* Mg at a (10$\bar{1}$2)[1$\bar{2}$10] STGB in hcp Ru, substitutional at Ru site, 1.46 solute atoms/nm²: r²SCAN + Landauer transport (remark: this method missed its lab check on pure metals' clean boundaries; may not be converged) additional specific resistance due to the solute 0.046 fΩ m², resistance-area product 0.590 fΩ m², mean electron reflection probability 50.7 %, Landauer conductance per unit area 0.8596 ×10¹⁵ S/m²
* amorphous HfO$_{2}$ surface with 6.7 OH groups per nm², band of the O-H stretch of hydrogen-bonded OH bonded to two Hf (the higher in wavenumber of 2 such; one mode per cell), cell area 1.2 nm²: r²SCAN+rVV10 (remark: not checked against measurements; one small patch, and a learned potential made the glass) surface-normal component of the infrared intensity per cell 10 km/mol
* Mo in Im$\bar{3}$m, Ni diffusion via vacancies, substitutional on the Mo site, paired with V_Mo: r²SCAN q$_{Bader}$(Ni) at the transition state -0.53 e, μ(Ni) at the transition state 0.0 μ_B, defect relaxation volume in the saddle-point configuration -10.8 Å^3, closest Ni-Mo contact in the saddle-point configuration 2.61 Å
* reaction Ir(EtCp)(cod)* → Ir(cyclo[CCH2CH2CHCHCH2CH2CH])(EtCp)* + H* on Ir(111) precovered with 3.7 NH per nm², 1.61 nm² cell, cod: 1,5-cyclooctadiene: r²SCAN+rVV10//rev-vdW-DF2 (remark: the same calculation in rev-vdW-DF2 missed its lab check on clean surfaces' barriers; the search may have missed a lower arrangement of the layer; any barrier to entering the layer is left out) transition-state energy referenced to the vapour-phase reactant -0.87 eV
* VAl$_{3}$ in I4/mmm, random substitution of aluminum by vanadium, D022 structure, 6.2 per 100 lattice sites, or 8% of the Al sites, begun with parallel moments: GGA-PBEsol approx. Al share of PDOS(E$_{F}$) 4 %, approx. V share of PDOS(E$_{F}$) 96 %
* low-density a-InGaZnO$_{4}$ (ρ = 4.75 g/cm³), Zn atom (bonded to 5 O; 2.47 Å from the defect) at interstitial H (charge -1; as a hydroxyl; nearest metals Ga at 2.5 Å, Zn at 2.5 Å, Ga at 2.9 Å, Zn at 2.9 Å and Zn at 3.2 Å): r²SCAN (remark: such values missed their lab check; a learned potential made the glass; metals trap two of the electrons, and in HSE06 such forms are almost never as stable as charge +1; includes a lasting rearrangement of the glass) ⁶⁷Zn NMR quadrupolar coupling parameter C_Q -17.4 MHz, quadrupolar asymmetry parameter η$_{Q}$ 0.87
* 2H-MoS$_{2}$, point defect N$_{S}$, 2H polytype, at the measured lattice, charge 0, C3v symmetry, local vibrational mode: the 2nd highest of 3, 2-fold degenerate: r²SCAN ν$_{harm}$ 558 cm⁻¹, harmonic frequency from the reduced set of displacements used to compare functionals 562 cm⁻¹, ν̃_harm (¹⁴N → ¹⁵N at the defect's N) 541 cm⁻¹
* MoOCl$_{4}$ + AlI$_{3}$ → MoOCl$_{3}$I + AlClI$_{2}$ (gas-phase ligand exchange): transition-state theory with Eckart tunneling on PBE0-D3(BJ)//ωB97X-D3(BJ) (remark: not checked against measurements; part of the path wasn't followed, so the barrier may be higher; overstated, as the saddle lies below the reactants) decadic logarithm of the reaction rate constant in cm³ per molecule per second at 100 °C in the high-pressure limit -10.0, decadic logarithm of the reaction rate constant in cm³ per molecule per second at 200 °C in the high-pressure limit -10.9, decadic logarithm of the reaction rate constant in cm³ per molecule per second at 300 °C in the high-pressure limit -11.7, decadic logarithm of the reaction rate constant in cm³ per molecule per second at 400 °C in the high-pressure limit -12.3
* (Na, F) co-substituted perovskite SrTiO$_{3}$ (1 Na on Sr sites and 1 F on O sites per 8 formula units), most favorable arrangement found, cell and ions relaxed, space group Cm (No. 8), referred to pseudo-cubic axes a ≤ b ≤ c: LDA (remark: the same calculation in r2SCAN+rVV10 missed its lab check; the cell is polar, so this may be a frozen ferroelectric's response; omits the quantum motion that keeps real SrTiO3 non-polar) ω$_{soft}$ (E ∥ a) 47 cm⁻¹, soft-mode wavenumber along b 38 cm⁻¹, soft-mode frequency along the c axis 38 cm⁻¹, soft-mode fraction of the ionic dielectric constant along a 0.94, ratio of the soft-mode dielectric strength to the ionic permittivity along b 0.15, soft-mode fraction of the ionic dielectric constant along c 0.15
* O interstitial in amorphous Ga-Zn-O (Ga:Zn = 5:1), at a site where it rests at charge 0 as a peroxide ion, with O bonded to Ga at 1.82 Å, and O bonded to Zn at 1.92 Å, Ga at 1.92 Å, Fermi level at the conduction band minimum, against ½O2: HISS (remark: a learned potential made the glass; not checked against measurements, and a related check on crystals missed; a single hole may be bound too weakly; one site in one model) defect formation energy E^f[X^q] for q = -1 -0.45 eV
* a-InGaZnO (In:Ga:Zn = 2:2:1), In atom (with a share of the trapped electrons; neighbours O at 2.11, 2.19, 2.22 and 2.24 Å; nearest metal In at 2.86 Å; 2.38 Å from the defect) at interstitial H (charge -1; as a hydroxyl; nearest metals Ga at 2.3 Å, In at 2.4 Å, In at 2.4 Å, Zn at 2.5 Å and Ga at 2.5 Å): LAK ΔSCF on r²SCAN geometries (remark: not checked against measurements; a learned potential made the glass; it may ionize in a larger cell; metals trap two of the electrons, and in HSE06 such forms are almost never as stable as charge +1; without the cell's charged background, about 0.2 eV higher per unit of positive charge) core-electron binding energy shift ΔCEBE of In 3d from the In mean in the defect-free film -0.78 eV
* polar orthorhombic (Pca21) ZrO$_{2}$ with Lu on 3.12% of the cation sites and Nb on 3.12% of the cation sites, zero stress, single Zr$_{30}$LuNbO$_{64}$ SQS, lowest-energy unconstrained switching path found, 32 f.u. reversed: GGA-PBEsol (remark: not checked against measurements) polarisation switching barrier 34.5 meV per formula unit
* CoSi$_{2}$ in Fm$\bar{3}$m, suspended (110)-oriented film, 0.75 nm in thickness,, thickness: 4 atomic layers, top-side adsorbate: ordered N at 5 atoms/nm², temperature: 300 K, transport direction: [001]: PBEsol on rescaled r²SCAN geometries (remark: not checked against measurements) conductance per unit width in the ballistic limit 4.48 G₀/nm, Sharvin conductance per unit area 0.462 ×10¹⁵ S/m², ratio of ballistic conductance per cross-sectional area to that of the bulk 0.574, σ/σ$_{bulk}$ (same constant τ) 0.220, ballistic conductance normalized to the clean-film value in the same crystallographic direction 0.688
* the gas-phase dissociative electron attachment e⁻ + SiF3Br → SiF3 + Br⁻: ωB97M-V//ωB97X-D3(BJ) (remark: not checked against measurements) thermodynamic threshold energy at 0 K 1.02 eV
* Zn$_{3}$Ni$_{2}$Ge in Fd$\bar{3}$m, r2SCAN-relaxed structure: r²SCAN with spin–orbit coupling Sharvin conductance per unit area through the (001) plane 0.558 ×10¹⁵ S/m², Sharvin conductance per unit area through the (110) plane 0.568 ×10¹⁵ S/m², Sharvin conductance per unit area through the (111) plane 0.562 ×10¹⁵ S/m²
* V_O near the orthorhombic Hf$_{0.5}$Zr$_{0.5}$O$_{2}$(100)/amorphous SiO$_{2}$ interface, in o-Hf$_{0.5}$Zr$_{0.5}$O$_{2}$, 0.3 Å away from interface 1: r²SCAN (remark: one site in one model; a metastable level in HSE06; the same calculation in HSE06 missed its lab check) CTL (+2/+1) relative to the o-Hf$_{0.5}$Zr$_{0.5}$O$_{2}$ VBM 3.77 eV, CTL (+1/0) relative to the o-Hf$_{0.5}$Zr$_{0.5}$O$_{2}$ VBM 2.31 eV
* aqueous cleavage of the B-O bond of [B(OH)2F-OSiH3]⁻ (a cluster model of borosilicate glass) by water (helped by H3PO4), dissociative route in 1 M etchant with 3 extra explicit solvent waters: ωB97M-V/SMD//B3LYP-D4 (remark: this method missed its lab check) electronic part (gas phase) of the Gibbs activation barrier at 25 °C -6.2 kJ/mol, implicit solvation term in ΔG‡ (25 °C) 20.8 kJ/mol, ZPE correction to the activation free energy at 25 °C 3.3 kJ/mol, thermal enthalpy part of the Gibbs energy barrier at 25 °C -4.2 kJ/mol, entropy correction (-TΔS) to the Gibbs activation energy at 25 °C 12.2 kJ/mol
* Si$_{3}$N$_{4}$ glass, one Kr atom, lowest-energy interstitial site of one cell, centre 2.33 Å from the nearest pristine host atom, shortest contact with the host Kr···N 2.60 Å, static configuration: r²SCAN+rVV10 (remark: a learned potential made the glass) Kr Bader charge -0.01 e, max. atomic displ. (host atoms) 0.27 Å, glass deformation energy E$_{def}$ 0.53 eV
* a-InGaZnO (In:Ga:Zn = 3:1:2), Ga atom (with a share of the trapped electrons; neighbours O at 1.86, 1.88 and 1.97 Å; nearest metal In at 2.59 Å; 2.98 Å from the defect) at an O vacancy holding one H (charge -1; as H on metal; the missing O was bonded to 2 In and 1 Ga; nearest metals In at 2.0 Å, In at 2.3 Å, Ga at 2.4 Å, Ga at 3.0 Å and Zn at 3.5 Å): r²SCAN ΔSCF (remark: not checked against measurements; a learned potential made the glass; metals trap two of the electrons, and in HSE06 such forms are almost never as stable as charge +1; without the cell's charged background, about 0.2 eV higher per unit of positive charge) core-electron binding energy shift ΔCEBE of Ga 2p from the Ga mean in the defect-free film -0.35 eV
* a-InGaZnO (In:Ga:Zn = 4:1:1), In atom (bonded to 6 O; 3.77 Å from the defect) (the lower in coupling of 2 such) at an O vacancy (charge +2; the missing O was bonded to 2 In, 1 Ga and 1 Zn; nearest metals Ga at 2.3 Å, In at 2.3 Å, In at 2.5 Å, Zn at 2.7 Å and In at 3.6 Å): LAK on r²SCAN geometries (remark: such values missed their lab check, which had only other elements; a learned potential made the glass; includes a lasting rearrangement of the glass) nuclear quadrupole interaction constant C_Q(¹¹⁵In) -113 MHz
* one Fe atom on free-standing monolayer 1H-WS2 with two S vacancies, one in each face and as close as they can be: rev-vdW-DF2 on r²SCAN+rVV10 geometries (remark: the same calculation in r2SCAN+rVV10 missed its lab check) E$_{sheet}$ + E$_{free}$ atom − E$_{sheet}$+atom at the most stable site 3.52 eV, saddle-point energy for permeation relative to the free atom -0.76 eV, energy at the global minimum site vs. adatom on the pristine sheet -1.57 eV, ΔE$_{TS}$ for passing through the sheet (ref. adatom on pristine sheet) 1.19 eV
* C$_{2}$H$_{2}$(ads) → CHC(ads) + H(ads) on the W(110) surface: r²SCAN+rVV10//rev-vdW-DF2 (remark: not checked against measurements) reaction energy with each species adsorbed separately -0.11 eV
* near-interface oxygen vacancy in a-Al$_{2}$O$_{3}$/a-InGaZnO$_{4}$, z = 5.1 Å into a-InGaZnO$_{4}$ (z = 0 at interface 1), bonding neighbors: 2 Ga, 2 Zn, E$_{F}$ = 0 at the a-InGaZnO$_{4}$ VBM, O$_{2}$ molecules as chemical potential reference: HSE (remark: one site in one model; includes a wider rearrangement of the stack; not converged with the cell's size; a lower structure may be missing; not checked against measurements) E^f (q = +2) -2.42 eV
* the reaction Pt(MeCp)(CH3)* → Pt(MeCp)* + CH3* on Pt(111): harmonic transition-state theory on RPBE//rev-vdW-DF2 log10 k$_{fwd}$ (s⁻¹) at 200 °C 5.0, log10 k$_{fwd}$ (s⁻¹) at 300 °C 6.3, log10 k$_{fwd}$ (s⁻¹) at 400 °C 7.3, base-10 logarithm of the per-site reverse rate constant in s⁻¹ at 300 °C and unit coverages -2.0
* the gas-phase dissociation BiPh2 → BiPh + Ph: r²SCAN-D4//ωB97X-D3(BJ) (remark: not checked against measurements) bond dissociation energy D_0 2.05 eV
* Si(111)-H surface, reaction PH3(g) + H* → PH2* + H2(g) (exchange with a surface group; the two bonds swap partners) at a surface Si atom, 1.15 nm² surface cell: transition-state theory on r²SCAN+rVV10 (remark: not checked against measurements) log10 of the number of barrier crossings per second per free site from the gas at 1 Torr, 400 °C -11.5, log10 of the number of barrier crossings per second per free site from the gas at 1 Torr, 600 °C -8.1, log10 of the number of barrier crossings per second per free site from the gas at 1 Torr, 800 °C -5.9, log10 of the number of barrier crossings per second per free site from the gas at 1 Torr, 1000 °C -4.4
* amorphous In-Ga oxide (In:Ga = 1:1), O atom (bonded to 3 Ga; 2.53 Å from the defect) at an O vacancy holding two H (charge +2; as one H on metal and a hydroxyl; the missing O was bonded to 1 In and 2 Ga; nearest metals Ga at 1.6 Å, In at 2.1 Å, Ga at 2.7 Å, Ga at 3.0 Å and In at 3.2 Å): HSE06 on r²SCAN geometries (remark: such values missed their lab check; a learned potential made the glass) nuclear quadrupole coupling constant C_Q of ¹⁷O 4.68 MHz
* ferroelectric orthorhombic (Pca2_1) ZrO$_{2}$(001) sandwiched between IrAl(110) electrodes under short-circuit conditions, 8 cation layers thick, CsCl-type IrAl strained to match the film, abrupt interfaces, single domain, polarization referenced to cubic fluorite: LDA on r²SCAN+rVV10 geometries (remark: not checked against measurements; sensitive to the k-mesh) out-of-plane electric field in the film (negative when opposite to the polarization) 0.6 MV/cm
* stack of α-In2Se3-type Ga2Se3 (fourfold side up), α-In2Se3-type Ga2Se3 (fourfold side down) and α-In2Se3-type Ga2Se3 (fourfold side down) (bottom to top) in AcBbA BcCaB CaAbC stacking, stacking notation starts at the bottom, capitals mark anions: rev-vdW-DF2 with spin-orbit coupling (remark: not checked against measurements; rough, as the gap is nearly or fully closed) CBM weight on layer 2 from the bottom 50 %, CBM weight on layer 3 from the bottom 8 %
* crystalline ZnCl$_{2}$ in Pna21, etch reaction ZnCl2(s) + H(Me2amd)(g) → ZnCl(Me2amd)(g) + HCl(g) (Me2amd = N,N'-dimethylacetamidinate): rev-vdW-DF2//r²SCAN+rVV10 (remark: only r2SCAN+rVV10 has a lab check's verdict) ΔE$_{rxn}$ per atom removed (overall reaction) 1.81 eV
* gas-phase dissociative electron attachment e⁻ + ZnCl(NEtMe) → ZnCl⁻ + NEtMe: CCSD(T)//ωB97X-D3(BJ) (remark: not checked against measurements) thermodynamic threshold energy at 0 K 1.02 eV
* a-InGaZnO (In:Ga:Zn = 2:1:1), O atom (bonded to 1 Ga and 2 Zn; to 1 In, 1 Ga and 2 Zn without the defect; 3.62 Å from the defect) at an O vacancy (charge +2; the missing O was bonded to 2 In and 1 Ga; nearest metals In at 2.2 Å, Ga at 2.7 Å, Zn at 2.7 Å, In at 2.7 Å and Zn at 3.0 Å): LAK on r²SCAN geometries (remark: such values missed their lab check; a learned potential made the glass) nuclear quadrupole coupling constant C_Q of ¹⁷O -3.62 MHz